Calculated properties

crystal, system, theory, remark, result
3-layer MoSe2 with AbA BcB CaC stacking, "sites labeled bottom to top, uppercase for anions, carriers induced equally by top and bottom gates, Fermi-Dirac occupations at 300 K, frozen geometry", rev-vdW-DF2, not checked against measurements, fraction of the 2DHG in layer 1 from the bottom at sheet density ps = 0.3×10¹³ cm⁻² 0.14; fraction of the 2DHG in layer 2 from the bottom at sheet density ps = 0.3×10¹³ cm⁻² 0.58; fraction of the 2DHG in layer 3 from the bottom at sheet density ps = 0.3×10¹³ cm⁻² 0.28; fraction of the doped electrons in layer 1 from the bottom at n = 0.3×10¹³ cm⁻² 0.38; fraction of the doped electrons in layer 2 from the bottom at n = 0.3×10¹³ cm⁻² 0.46; fraction of the doped electrons in layer 3 from the bottom at n = 0.3×10¹³ cm⁻² 0.17
3-layer stack of BN in Ab Bc Ca stacking, "sites labeled bottom to top, uppercase for anions, carriers induced equally by top and bottom gates, Fermi-Dirac occupations at 300 K, frozen geometry", r2SCAN+rVV10, not checked against measurements, fraction of the 2DHG in layer 1 from the bottom at sheet density ps = 0.3×10¹³ cm⁻² 0.87; fraction of the 2DHG in layer 2 from the bottom at sheet density ps = 0.3×10¹³ cm⁻² 0.12; fraction of the 2DHG in layer 3 from the bottom at sheet density ps = 0.3×10¹³ cm⁻² 0.01
3-layer stack of InSe in AbbA BccB AbbA stacking, "sites labeled bottom to top, uppercase for anions, carriers induced equally by top and bottom gates, Fermi-Dirac occupations at 300 K, frozen geometry", r2SCAN+rVV10, not checked against measurements, fraction of the 2DHG in layer 1 from the bottom at sheet density ps = 0.3×10¹³ cm⁻² 0.26; fraction of the 2DHG in layer 2 from the bottom at sheet density ps = 0.3×10¹³ cm⁻² 0.48; fraction of the 2DHG in layer 3 from the bottom at sheet density ps = 0.3×10¹³ cm⁻² 0.26; fraction of the doped electrons in layer 1 from the bottom at n = 0.3×10¹³ cm⁻² 0.30; fraction of the doped electrons in layer 2 from the bottom at n = 0.3×10¹³ cm⁻² 0.41; fraction of the doped electrons in layer 3 from the bottom at n = 0.3×10¹³ cm⁻² 0.30
3-layer stack of H-MoTe2 in AbA BcB CaC stacking, "sites labeled bottom to top, uppercase for anions, carriers induced equally by top and bottom gates, Fermi-Dirac occupations at 300 K, frozen geometry", rev-vdW-DF2 with spin-orbit coupling, not checked against measurements, fraction of the 2DHG in layer 1 from the bottom at sheet density ps = 0.3×10¹³ cm⁻² 0.04; fraction of the 2DHG in layer 2 from the bottom at sheet density ps = 0.3×10¹³ cm⁻² 0.21; fraction of the 2DHG in layer 3 from the bottom at sheet density ps = 0.3×10¹³ cm⁻² 0.75; fraction of the doped electrons in layer 1 from the bottom at n = 0.3×10¹³ cm⁻² 0.41; fraction of the doped electrons in layer 2 from the bottom at n = 0.3×10¹³ cm⁻² 0.44; fraction of the doped electrons in layer 3 from the bottom at n = 0.3×10¹³ cm⁻² 0.15